Relaxed structures from a DFT study of the reaction SiHCl2* → SiCl2* + H* (decomposition of an adsorbed fragment; the group's H moves to a surface Ge atom that is bonded to its site, and its Si atom bonds to a surface Ge atom that is bonded to its site) at neighbouring atoms of two dimers in one row (Ge-SiHCl2 and Ge-H) on otherwise clean Ge(001)-2×1

They can include metastable forms and reference structures, such as a clean host or a free molecule. Learned potentials proposed many of the starting structures, and made any amorphous part.

A slab (Cl2Ge112H36Si), relaxed in r2SCAN+rVV10 with the first 64 atoms held:
151
Lattice="16.001 0 0 0 16.001 0 0 0 25" pbc="T T F"
H 2 0.829 6
H 6 0.829 6
H 10.001 0.829 6
H 14.001 0.829 6
H 2 3.171 6
H 6 3.171 6
H 10.001 3.171 6
H 14.001 3.171 6
H 2 4.829 6
H 6 4.829 6
H 10.001 4.829 6
H 14.001 4.829 6
H 2 7.171 6
H 6 7.171 6
H 10.001 7.171 6
H 14.001 7.171 6
H 2 8.83 6
H 6 8.83 6
H 10.001 8.83 6
H 14.001 8.83 6
H 2 11.172 6
H 6 11.172 6
H 10.001 11.172 6
H 14.001 11.172 6
H 2 12.83 6
H 6 12.83 6
H 10.001 12.83 6
H 14.001 12.83 6
H 2 15.172 6
H 6 15.172 6
H 10.001 15.172 6
H 14.001 15.172 6
Ge 2 2 7
Ge 6 2 7
Ge 10.001 2 7
Ge 14.001 2 7
Ge 2 6 7
Ge 6 6 7
Ge 10.001 6 7
Ge 14.001 6 7
Ge 2 10.001 7
Ge 6 10.001 7
Ge 10.001 10.001 7
Ge 14.001 10.001 7
Ge 2 14.001 7
Ge 6 14.001 7
Ge 10.001 14.001 7
Ge 14.001 14.001 7
Ge 0 2 8.414
Ge 4 2 8.414
Ge 8.001 2 8.414
Ge 12.001 2 8.414
Ge 0 6 8.414
Ge 4 6 8.414
Ge 8.001 6 8.414
Ge 12.001 6 8.414
Ge 0 10.001 8.414
Ge 4 10.001 8.414
Ge 8.001 10.001 8.414
Ge 12.001 10.001 8.414
Ge 0 14.001 8.414
Ge 4 14.001 8.414
Ge 8.001 14.001 8.414
Ge 12.001 14.001 8.414
Ge 4.019 0 9.828
Ge 7.938 0.002 9.822
Ge 12.016 0.004 9.819
Ge 15.943 0 9.819
Ge 4.053 3.996 9.814
Ge 7.999 4.002 9.831
Ge 12.047 4.002 9.833
Ge 15.988 3.998 9.82
Ge 4.016 8.001 9.826
Ge 7.949 8.001 9.824
Ge 12.026 7.999 9.821
Ge 15.941 8 9.823
Ge 4.053 12.005 9.815
Ge 7.992 11.998 9.828
Ge 12.036 11.996 9.831
Ge 15.99 12.003 9.82
Ge 1.97 0.001 11.143
Ge 9.973 0.001 11.137
Ge 2.03 4.002 11.144
Ge 1.97 8.001 11.146
Ge 9.986 8.003 11.14
Ge 2.029 12.003 11.146
Ge 10.027 4.038 11.192
Ge 10.016 11.964 11.189
Ge 13.976 0.002 11.316
Ge 6.02 3.981 11.302
Ge 14.031 3.99 11.315
Ge 5.98 8.006 11.325
Ge 13.978 7.993 11.333
Ge 6.016 12.024 11.304
Ge 14.023 12.003 11.305
Ge 5.977 15.997 11.337
Ge 2 2.001 12.531
Ge 9.993 2.001 12.539
Ge 2.001 6.001 12.537
Ge 1.998 10.001 12.535
Ge 2 14.004 12.537
Ge 9.962 14.008 12.508
Ge 10.041 6.055 12.58
Ge 10 9.944 12.573
Ge 5.971 5.973 12.745
Ge 5.998 2.002 12.793
Ge 14.008 1.993 12.782
Ge 14.005 5.972 12.779
Ge 5.976 10.032 12.752
Ge 14.014 10.019 12.767
Ge 6.015 14.002 12.801
Ge 14.015 14 12.765
Ge 0.089 1.869 14.127
Ge 8.082 1.854 14.144
Ge 3.909 2.128 14.128
Ge 11.921 2.133 14.119
Ge 3.915 5.865 14.127
Ge 11.933 5.895 14.132
Ge 8.055 6.007 14.063
Ge 0.083 6.125 14.122
Ge 0.083 9.868 14.127
Ge 8.061 10.029 14.062
Ge 11.924 10 14.086
Ge 3.913 10.135 14.124
Ge 3.919 13.868 14.127
Ge 11.903 13.972 14.055
Ge 0.085 14.128 14.13
Ge 8.123 14.096 14.115
Ge 10.964 0.042 14.928
Ge 0.986 3.999 14.916
Ge 3.026 8 14.909
Ge 0.985 11.997 14.914
Ge 3.014 15.995 14.912
Ge 9.047 3.944 14.958
Ge 8.709 12.04 15.317
Ge 11.209 11.998 15.336
Ge 8.072 8.019 15.456
Ge 11.953 7.965 15.45
Ge 0.622 -0.001 15.742
Ge 3.378 3.997 15.745
Ge 11.444 3.999 15.736
Ge 0.626 7.994 15.737
Ge 3.376 12.001 15.743
Ge 8.578 15.97 15.744
H 6.805 7.991 16.331
H 13.2 7.999 16.355
Si 10.011 7.99 16.823
H 8.197 12.023 16.765
H 11.779 12.06 16.76
Cl 9.922 6.329 18.055
Cl 10.012 9.646 18.063

A slab (Cl2Ge112H34Si), relaxed in r2SCAN+rVV10 with the first 64 atoms held:
149
Lattice="16.001 0 0 0 16.001 0 0 0 25" pbc="T T F"
H 2 0.829 6
H 6 0.829 6
H 10.001 0.829 6
H 14.001 0.829 6
H 2 3.171 6
H 6 3.171 6
H 10.001 3.171 6
H 14.001 3.171 6
H 2 4.829 6
H 6 4.829 6
H 10.001 4.829 6
H 14.001 4.829 6
H 2 7.171 6
H 6 7.171 6
H 10.001 7.171 6
H 14.001 7.171 6
H 2 8.83 6
H 6 8.83 6
H 10.001 8.83 6
H 14.001 8.83 6
H 2 11.172 6
H 6 11.172 6
H 10.001 11.172 6
H 14.001 11.172 6
H 2 12.83 6
H 6 12.83 6
H 10.001 12.83 6
H 14.001 12.83 6
H 2 15.172 6
H 6 15.172 6
H 10.001 15.172 6
H 14.001 15.172 6
Ge 2 2 7
Ge 6 2 7
Ge 10.001 2 7
Ge 14.001 2 7
Ge 2 6 7
Ge 6 6 7
Ge 10.001 6 7
Ge 14.001 6 7
Ge 2 10.001 7
Ge 6 10.001 7
Ge 10.001 10.001 7
Ge 14.001 10.001 7
Ge 2 14.001 7
Ge 6 14.001 7
Ge 10.001 14.001 7
Ge 14.001 14.001 7
Ge 0 2 8.414
Ge 4 2 8.414
Ge 8.001 2 8.414
Ge 12.001 2 8.414
Ge 0 6 8.414
Ge 4 6 8.414
Ge 8.001 6 8.414
Ge 12.001 6 8.414
Ge 0 10.001 8.414
Ge 4 10.001 8.414
Ge 8.001 10.001 8.414
Ge 12.001 10.001 8.414
Ge 0 14.001 8.414
Ge 4 14.001 8.414
Ge 8.001 14.001 8.414
Ge 12.001 14.001 8.414
Ge 4.02 0.003 9.821
Ge 12.023 0 9.818
Ge 15.951 0.002 9.816
Ge 4.059 3.998 9.817
Ge 7.997 4 9.833
Ge 12.044 4.004 9.839
Ge 15.991 3.998 9.822
Ge 4.021 8 9.825
Ge 7.943 8.005 9.835
Ge 12.019 8 9.83
Ge 15.947 7.999 9.819
Ge 4.05 12.005 9.813
Ge 7.973 12 9.819
Ge 12.031 11.995 9.832
Ge 15.992 12.004 9.816
Ge 7.944 15.997 9.827
Ge 1.976 0.004 11.141
Ge 9.989 0 11.146
Ge 2.034 4.004 11.144
Ge 1.973 7.998 11.142
Ge 2.027 12 11.147
Ge 10.022 4.041 11.2
Ge 9.984 7.98 11.166
Ge 9.996 11.948 11.172
Ge 5.972 0.011 11.329
Ge 13.985 0.015 11.311
Ge 6.024 4 11.31
Ge 14.034 3.996 11.315
Ge 5.971 8.001 11.337
Ge 13.985 7.979 11.323
Ge 6.009 12.015 11.307
Ge 14.023 12.003 11.296
Ge 2.002 2.002 12.531
Ge 9.987 1.998 12.545
Ge 2.009 6.002 12.538
Ge 2.003 9.998 12.532
Ge 1.999 14.006 12.528
Ge 9.923 13.974 12.509
Ge 10.012 6.037 12.629
Ge 9.927 9.957 12.595
Ge 14.05 10.015 12.742
Ge 14.046 14.004 12.745
Ge 5.999 2.013 12.788
Ge 14.013 2 12.786
Ge 6.016 5.979 12.773
Ge 14.009 5.973 12.786
Ge 5.995 10.029 12.76
Ge 5.986 14.014 12.774
Ge 11.961 9.914 14.035
Ge 0.094 1.875 14.128
Ge 8.08 1.91 14.142
Ge 3.914 2.139 14.128
Ge 11.927 2.167 14.124
Ge 3.934 5.874 14.115
Ge 11.936 5.893 14.132
Ge 0.09 6.13 14.122
Ge 0.096 9.858 14.132
Ge 3.922 10.132 14.11
Ge 3.909 13.877 14.12
Ge 11.941 14.037 14.054
Ge 0.097 14.132 14.132
Ge 8.068 14.13 14.105
Ge 8.042 6.155 14.184
Ge 8.016 9.89 14.162
Ge 3.016 0.008 14.912
Ge 10.914 0.093 14.905
Ge 0.996 4.007 14.912
Ge 9.003 4.037 14.944
Ge 3.043 8.001 14.912
Ge 0.99 11.993 14.906
Ge 11.05 11.975 14.965
Ge 8.553 12.025 15.262
Ge 11.853 7.939 15.468
Ge 0.623 0.006 15.746
Ge 8.544 -0.001 15.734
Ge 3.385 4.013 15.738
Ge 11.403 4.018 15.744
Ge 0.634 7.99 15.75
Ge 3.379 11.999 15.729
Ge 7.62 8.034 15.78
H 13.1 8.025 16.374
Si 9.831 8.06 16.734
H 8.296 12.083 16.775
Cl 10.083 9.797 17.88
Cl 9.965 6.472 18.079

A slab (Cl2Ge112H34Si), relaxed in r2SCAN+rVV10 with the first 64 atoms held:
149
Lattice="16.001 0 0 0 16.001 0 0 0 25" pbc="T T F"
H 2 0.829 6
H 6 0.829 6
H 10.001 0.829 6
H 14.001 0.829 6
H 2 3.171 6
H 6 3.171 6
H 10.001 3.171 6
H 14.001 3.171 6
H 2 4.829 6
H 6 4.829 6
H 10.001 4.829 6
H 14.001 4.829 6
H 2 7.171 6
H 6 7.171 6
H 10.001 7.171 6
H 14.001 7.171 6
H 2 8.83 6
H 6 8.83 6
H 10.001 8.83 6
H 14.001 8.83 6
H 2 11.172 6
H 6 11.172 6
H 10.001 11.172 6
H 14.001 11.172 6
H 2 12.83 6
H 6 12.83 6
H 10.001 12.83 6
H 14.001 12.83 6
H 2 15.172 6
H 6 15.172 6
H 10.001 15.172 6
H 14.001 15.172 6
Ge 2 2 7
Ge 6 2 7
Ge 10.001 2 7
Ge 14.001 2 7
Ge 2 6 7
Ge 6 6 7
Ge 10.001 6 7
Ge 14.001 6 7
Ge 2 10.001 7
Ge 6 10.001 7
Ge 10.001 10.001 7
Ge 14.001 10.001 7
Ge 2 14.001 7
Ge 6 14.001 7
Ge 10.001 14.001 7
Ge 14.001 14.001 7
Ge 0 2 8.414
Ge 4 2 8.414
Ge 8.001 2 8.414
Ge 12.001 2 8.414
Ge 0 6 8.414
Ge 4 6 8.414
Ge 8.001 6 8.414
Ge 12.001 6 8.414
Ge 0 10.001 8.414
Ge 4 10.001 8.414
Ge 8.001 10.001 8.414
Ge 12.001 10.001 8.414
Ge 0 14.001 8.414
Ge 4 14.001 8.414
Ge 8.001 14.001 8.414
Ge 12.001 14.001 8.414
Ge 4.02 0 9.827
Ge 7.941 0 9.824
Ge 12.016 0.002 9.821
Ge 15.944 0 9.819
Ge 4.055 3.996 9.814
Ge 7.998 4.002 9.83
Ge 12.048 4.004 9.834
Ge 15.991 3.998 9.819
Ge 4.016 8 9.825
Ge 7.947 8.002 9.826
Ge 12.023 8 9.825
Ge 15.941 8 9.822
Ge 4.053 12.006 9.814
Ge 7.992 11.999 9.829
Ge 12.037 11.995 9.834
Ge 15.991 12.003 9.819
Ge 1.972 0 11.142
Ge 9.977 -0.001 11.142
Ge 2.032 4 11.144
Ge 1.97 7.999 11.144
Ge 9.982 7.999 11.15
Ge 2.03 12.002 11.146
Ge 10.024 4.034 11.191
Ge 10.015 11.968 11.193
Ge 5.976 0 11.335
Ge 13.977 0.004 11.317
Ge 6.022 3.982 11.303
Ge 14.034 3.989 11.313
Ge 5.977 8.003 11.325
Ge 13.979 7.991 11.332
Ge 6.016 12.027 11.304
Ge 14.026 12.008 11.305
Ge 2.002 2 12.531
Ge 9.996 2.001 12.538
Ge 2.002 6 12.535
Ge 1.997 10 12.533
Ge 2.001 14.003 12.535
Ge 9.953 14.002 12.523
Ge 10.047 6.051 12.587
Ge 9.996 9.948 12.584
Ge 5.977 5.973 12.747
Ge 5.973 10.033 12.746
Ge 6.002 2.003 12.794
Ge 14.009 1.994 12.783
Ge 14.01 5.97 12.775
Ge 14.023 10.022 12.76
Ge 6.011 14.007 12.798
Ge 14.018 14.003 12.767
Ge 0.09 1.869 14.126
Ge 8.086 1.857 14.144
Ge 3.913 2.13 14.127
Ge 11.922 2.132 14.116
Ge 3.919 5.865 14.123
Ge 11.94 5.889 14.129
Ge 8.049 6.019 14.086
Ge 0.086 6.126 14.122
Ge 0.086 9.869 14.126
Ge 8.039 10.021 14.081
Ge 11.939 10.001 14.083
Ge 3.914 10.138 14.119
Ge 3.918 13.872 14.125
Ge 11.914 13.962 14.07
Ge 0.088 14.131 14.13
Ge 8.108 14.108 14.121
Ge 10.968 0.039 14.921
Ge 0.989 4 14.912
Ge 3.033 8.001 14.905
Ge 0.985 11.999 14.912
Ge 3.015 15.999 14.913
Ge 9.045 3.951 14.955
Ge 8.681 12.044 15.313
Ge 11.969 7.962 15.432
Ge 11.203 11.99 15.362
Ge 8.027 8.021 15.488
Ge 0.623 0.001 15.743
Ge 3.38 3.999 15.742
Ge 11.443 3.997 15.733
Ge 0.63 7.995 15.737
Ge 3.377 12.003 15.739
Ge 8.585 15.978 15.746
H 13.22 7.993 16.338
Si 10.011 8.004 16.802
H 8.162 12.028 16.759
Cl 10.075 9.676 18.023
Cl 9.975 6.358 18.056

A slab (Cl2Ge112H34Si), relaxed in r2SCAN+rVV10 with the first 64 atoms held:
149
Lattice="16.001 0 0 0 16.001 0 0 0 25" pbc="T T F"
H 2 0.829 6
H 6 0.829 6
H 10.001 0.829 6
H 14.001 0.829 6
H 2 3.171 6
H 6 3.171 6
H 10.001 3.171 6
H 14.001 3.171 6
H 2 4.829 6
H 6 4.829 6
H 10.001 4.829 6
H 14.001 4.829 6
H 2 7.171 6
H 6 7.171 6
H 10.001 7.171 6
H 14.001 7.171 6
H 2 8.83 6
H 6 8.83 6
H 10.001 8.83 6
H 14.001 8.83 6
H 2 11.172 6
H 6 11.172 6
H 10.001 11.172 6
H 14.001 11.172 6
H 2 12.83 6
H 6 12.83 6
H 10.001 12.83 6
H 14.001 12.83 6
H 2 15.172 6
H 6 15.172 6
H 10.001 15.172 6
H 14.001 15.172 6
Ge 2 2 7
Ge 6 2 7
Ge 10.001 2 7
Ge 14.001 2 7
Ge 2 6 7
Ge 6 6 7
Ge 10.001 6 7
Ge 14.001 6 7
Ge 2 10.001 7
Ge 6 10.001 7
Ge 10.001 10.001 7
Ge 14.001 10.001 7
Ge 2 14.001 7
Ge 6 14.001 7
Ge 10.001 14.001 7
Ge 14.001 14.001 7
Ge 0 2 8.414
Ge 4 2 8.414
Ge 8.001 2 8.414
Ge 12.001 2 8.414
Ge 0 6 8.414
Ge 4 6 8.414
Ge 8.001 6 8.414
Ge 12.001 6 8.414
Ge 0 10.001 8.414
Ge 4 10.001 8.414
Ge 8.001 10.001 8.414
Ge 12.001 10.001 8.414
Ge 0 14.001 8.414
Ge 4 14.001 8.414
Ge 8.001 14.001 8.414
Ge 12.001 14.001 8.414
Ge 4.028 0.006 9.836
Ge 7.95 -0.001 9.843
Ge 11.995 0.007 9.839
Ge 15.942 0.004 9.818
Ge 4.057 3.992 9.815
Ge 7.991 3.991 9.824
Ge 12.074 3.985 9.812
Ge 15.989 3.999 9.827
Ge 4.017 8.006 9.817
Ge 7.961 8.009 9.828
Ge 12.049 8.017 9.8
Ge 15.959 8.001 9.815
Ge 4.054 11.998 9.829
Ge 7.955 11.999 9.818
Ge 12.023 11.993 9.836
Ge 15.977 12.001 9.825
Ge 1.97 0.004 11.142
Ge 10.049 3.947 11.123
Ge 2.035 4.001 11.145
Ge 1.979 7.994 11.146
Ge 10.03 8.007 11.116
Ge 2.019 12.001 11.149
Ge 9.969 0.035 11.213
Ge 9.972 11.972 11.163
Ge 13.969 0.03 11.313
Ge 6.016 3.977 11.31
Ge 14.031 4.005 11.328
Ge 5.973 8.005 11.309
Ge 13.996 7.986 11.307
Ge 14.004 11.998 11.319
Ge 5.985 0.023 11.361
Ge 6.018 12 11.35
Ge 10.136 5.979 12.388
Ge 1.985 2 12.535
Ge 2.022 5.998 12.542
Ge 1.988 9.997 12.531
Ge 1.991 14.005 12.532
Ge 9.911 13.974 12.534
Ge 9.911 9.976 12.565
Ge 9.92 2.032 12.651
Ge 5.987 5.99 12.719
Ge 14.034 14.017 12.746
Ge 13.973 2.012 12.802
Ge 14.001 6.005 12.785
Ge 5.973 9.978 12.808
Ge 14.023 9.989 12.762
Ge 5.984 14.013 12.804
Ge 6.018 2.027 12.853
Ge 8.189 5.979 13.764
Ge 0.067 1.872 14.124
Ge 3.896 2.137 14.132
Ge 3.942 5.856 14.136
Ge 11.899 5.879 14.074
Ge 0.088 6.125 14.111
Ge 0.085 9.853 14.137
Ge 11.911 9.924 14.058
Ge 3.887 10.12 14.133
Ge 3.895 13.876 14.132
Ge 0.084 14.136 14.134
Ge 8.063 14.143 14.147
Ge 11.938 14.106 14.065
Ge 11.905 2.253 14.177
Ge 8.038 9.903 14.201
Ge 8.066 2.035 14.306
Ge 2.999 0.009 14.92
Ge 10.9 0.17 14.93
Ge 0.975 3.998 14.904
Ge 3.021 7.976 14.921
Ge 0.969 11.995 14.909
Ge 11.078 12.026 14.935
Ge 8.74 7.773 15.342
Ge 11.233 7.903 15.284
Ge 8.599 12.033 15.315
Ge 8.846 4.226 15.354
Ge 0.604 0.009 15.747
Ge 0.623 7.976 15.748
Ge 3.357 12 15.74
Ge 8.552 0.019 15.771
Ge 3.358 3.997 15.75
Ge 11.398 4.119 15.786
H 11.786 7.974 16.718
H 8.383 12.041 16.838
Si 8.115 5.987 16.915
Cl 6.055 6.081 17.172
Cl 8.959 6.054 18.798

A slab (Cl2Ge112H34Si), relaxed in r2SCAN+rVV10 with the first 64 atoms held:
149
Lattice="16.001 0 0 0 16.001 0 0 0 25" pbc="T T F"
H 2 0.829 6
H 6 0.829 6
H 10.001 0.829 6
H 14.001 0.829 6
H 2 3.171 6
H 6 3.171 6
H 10.001 3.171 6
H 14.001 3.171 6
H 2 4.829 6
H 6 4.829 6
H 10.001 4.829 6
H 14.001 4.829 6
H 2 7.171 6
H 6 7.171 6
H 10.001 7.171 6
H 14.001 7.171 6
H 2 8.83 6
H 6 8.83 6
H 10.001 8.83 6
H 14.001 8.83 6
H 2 11.172 6
H 6 11.172 6
H 10.001 11.172 6
H 14.001 11.172 6
H 2 12.83 6
H 6 12.83 6
H 10.001 12.83 6
H 14.001 12.83 6
H 2 15.172 6
H 6 15.172 6
H 10.001 15.172 6
H 14.001 15.172 6
Ge 2 2 7
Ge 6 2 7
Ge 10.001 2 7
Ge 14.001 2 7
Ge 2 6 7
Ge 6 6 7
Ge 10.001 6 7
Ge 14.001 6 7
Ge 2 10.001 7
Ge 6 10.001 7
Ge 10.001 10.001 7
Ge 14.001 10.001 7
Ge 2 14.001 7
Ge 6 14.001 7
Ge 10.001 14.001 7
Ge 14.001 14.001 7
Ge 0 2 8.414
Ge 4 2 8.414
Ge 8.001 2 8.414
Ge 12.001 2 8.414
Ge 0 6 8.414
Ge 4 6 8.414
Ge 8.001 6 8.414
Ge 12.001 6 8.414
Ge 0 10.001 8.414
Ge 4 10.001 8.414
Ge 8.001 10.001 8.414
Ge 12.001 10.001 8.414
Ge 0 14.001 8.414
Ge 4 14.001 8.414
Ge 8.001 14.001 8.414
Ge 12.001 14.001 8.414
Ge 4.025 0.003 9.826
Ge 12.021 -0.001 9.819
Ge 15.95 0.003 9.817
Ge 4.062 3.999 9.822
Ge 7.988 3.995 9.826
Ge 12.051 3.998 9.828
Ge 15.983 4 9.829
Ge 4.022 7.998 9.828
Ge 7.967 8.006 9.841
Ge 12.016 8.002 9.828
Ge 15.945 7.998 9.822
Ge 4.05 12.002 9.817
Ge 7.961 12.002 9.809
Ge 12.046 12.001 9.816
Ge 15.986 12.002 9.819
Ge 7.954 15.998 9.833
Ge 1.976 0.006 11.142
Ge 2.032 4.002 11.145
Ge 1.973 7.996 11.145
Ge 2.024 12.003 11.146
Ge 10.002 11.999 11.117
Ge 9.998 0.014 11.16
Ge 10.022 3.983 11.157
Ge 10.003 7.973 11.19
Ge 5.98 0.018 11.336
Ge 13.981 0.025 11.31
Ge 6.026 3.989 11.326
Ge 14.021 4.003 11.329
Ge 5.985 7.987 11.331
Ge 13.977 7.975 11.322
Ge 6.009 12.013 11.32
Ge 14.016 12.003 11.308
Ge 1.999 2.002 12.536
Ge 1.996 6 12.543
Ge 1.995 10 12.529
Ge 9.954 10.029 12.519
Ge 1.996 14.006 12.53
Ge 9.928 13.98 12.503
Ge 9.962 1.991 12.566
Ge 10.006 5.967 12.553
Ge 14.039 14.014 12.744
Ge 6.024 2.008 12.819
Ge 13.983 2.005 12.797
Ge 6.003 5.984 12.789
Ge 13.97 5.988 12.809
Ge 5.957 10.002 12.765
Ge 14.039 10.001 12.751
Ge 5.985 14.015 12.781
Ge 0.079 1.876 14.123
Ge 3.917 2.137 14.128
Ge 11.905 2.22 14.147
Ge 11.869 5.816 14.13
Ge 3.918 5.862 14.133
Ge 8.11 5.893 14.093
Ge 0.071 6.126 14.126
Ge 0.091 9.864 14.133
Ge 8.051 10.011 14.072
Ge 11.936 9.974 14.052
Ge 3.894 10.128 14.131
Ge 3.904 13.88 14.124
Ge 0.089 14.141 14.132
Ge 8.071 14.144 14.101
Ge 11.937 14.09 14.052
Ge 8.113 1.951 14.165
Ge 3.01 0.012 14.915
Ge 10.892 0.141 14.903
Ge 0.98 4.003 14.916
Ge 3.012 7.988 14.917
Ge 0.977 12.003 14.91
Ge 11.07 12.038 14.982
Ge 11.297 7.941 15.217
Ge 8.662 7.974 15.257
Ge 8.582 12.064 15.282
Ge 8.835 3.953 15.41
Ge 0.616 0.013 15.745
Ge 8.531 0.01 15.718
Ge 3.37 3.998 15.748
Ge 0.616 7.989 15.746
Ge 3.367 12.008 15.738
Ge 11.381 4.016 15.829
H 8.093 3.984 16.763
H 8.281 12.052 16.786
Si 10.011 8.108 17.18
Cl 10.075 9.889 18.215
Cl 10.024 6.543 18.503

A slab (Cl2Ge112H36Si), relaxed in r2SCAN+rVV10 with the first 64 atoms held:
151
Lattice="16.001 0 0 0 16.001 0 0 0 25" pbc="T T F"
H 2 0.829 6
H 6 0.829 6
H 10.001 0.829 6
H 14.001 0.829 6
H 2 3.171 6
H 6 3.171 6
H 10.001 3.171 6
H 14.001 3.171 6
H 2 4.829 6
H 6 4.829 6
H 10.001 4.829 6
H 14.001 4.829 6
H 2 7.171 6
H 6 7.171 6
H 10.001 7.171 6
H 14.001 7.171 6
H 2 8.83 6
H 6 8.83 6
H 10.001 8.83 6
H 14.001 8.83 6
H 2 11.172 6
H 6 11.172 6
H 10.001 11.172 6
H 14.001 11.172 6
H 2 12.83 6
H 6 12.83 6
H 10.001 12.83 6
H 14.001 12.83 6
H 2 15.172 6
H 6 15.172 6
H 10.001 15.172 6
H 14.001 15.172 6
Ge 2 2 7
Ge 6 2 7
Ge 10.001 2 7
Ge 14.001 2 7
Ge 2 6 7
Ge 6 6 7
Ge 10.001 6 7
Ge 14.001 6 7
Ge 2 10.001 7
Ge 6 10.001 7
Ge 10.001 10.001 7
Ge 14.001 10.001 7
Ge 2 14.001 7
Ge 6 14.001 7
Ge 10.001 14.001 7
Ge 14.001 14.001 7
Ge 0 2 8.414
Ge 4 2 8.414
Ge 8.001 2 8.414
Ge 12.001 2 8.414
Ge 0 6 8.414
Ge 4 6 8.414
Ge 8.001 6 8.414
Ge 12.001 6 8.414
Ge 0 10.001 8.414
Ge 4 10.001 8.414
Ge 8.001 10.001 8.414
Ge 12.001 10.001 8.414
Ge 0 14.001 8.414
Ge 4 14.001 8.414
Ge 8.001 14.001 8.414
Ge 12.001 14.001 8.414
Ge 4.026 0.003 9.839
Ge 7.945 0.003 9.835
Ge 11.995 0.007 9.834
Ge 15.939 0.001 9.822
Ge 4.055 3.991 9.814
Ge 7.982 3.994 9.815
Ge 12.071 3.986 9.805
Ge 15.993 3.998 9.824
Ge 4.016 8.008 9.819
Ge 7.958 8.004 9.819
Ge 12.043 8.015 9.8
Ge 15.955 8.004 9.818
Ge 4.062 11.998 9.832
Ge 7.976 12 9.828
Ge 12.025 11.993 9.841
Ge 15.976 12 9.832
Ge 1.968 -0.001 11.145
Ge 2.034 4.001 11.147
Ge 10.04 3.964 11.104
Ge 1.978 8.001 11.148
Ge 10.013 8.039 11.104
Ge 2.025 12.002 11.148
Ge 9.961 0.021 11.189
Ge 9.99 11.979 11.188
Ge 13.963 0.001 11.32
Ge 6.016 3.977 11.309
Ge 14.028 3.998 11.316
Ge 5.978 8.017 11.308
Ge 13.991 8.011 11.311
Ge 14.003 11.993 11.333
Ge 5.989 0.008 11.363
Ge 6.031 12 11.351
Ge 10.117 6.002 12.358
Ge 1.988 1.999 12.534
Ge 2.028 6.001 12.539
Ge 1.993 10.001 12.538
Ge 1.994 14.003 12.54
Ge 9.948 14.005 12.537
Ge 9.925 2.032 12.586
Ge 9.958 9.966 12.574
Ge 5.981 5.998 12.71
Ge 6.012 2.017 12.841
Ge 13.998 2 12.784
Ge 14.044 6.005 12.754
Ge 5.999 9.985 12.819
Ge 13.991 9.994 12.8
Ge 6.01 14.002 12.82
Ge 14.002 14.003 12.782
Ge 8.184 5.996 13.757
Ge 11.925 6.007 13.997
Ge 0.075 1.862 14.134
Ge 3.897 2.127 14.131
Ge 11.891 2.058 14.106
Ge 3.943 5.861 14.137
Ge 0.105 6.126 14.118
Ge 0.081 9.857 14.137
Ge 11.866 9.986 14.093
Ge 3.902 10.125 14.134
Ge 3.908 13.867 14.136
Ge 11.89 13.965 14.087
Ge 0.08 14.123 14.136
Ge 8.081 9.944 14.195
Ge 8.109 14.09 14.15
Ge 8.085 1.974 14.257
Ge 0.983 3.992 14.905
Ge 3.028 7.986 14.921
Ge 0.978 11.99 14.92
Ge 3.005 15.996 14.922
Ge 10.897 0.012 14.979
Ge 11.212 4.084 15.312
Ge 8.714 4.197 15.334
Ge 8.761 7.787 15.331
Ge 11.255 7.947 15.306
Ge 8.706 12.023 15.365
Ge 11.202 11.981 15.356
Ge 3.367 3.995 15.747
Ge 0.631 7.984 15.748
Ge 3.367 11.996 15.749
Ge 0.611 15.995 15.75
Ge 8.536 15.995 15.775
H 11.79 4.106 16.736
H 11.801 7.894 16.743
H 8.233 12.033 16.829
H 11.776 12.011 16.782
Si 8.168 6.007 16.913
Cl 6.12 6.049 17.232
Cl 9.083 6.002 18.763
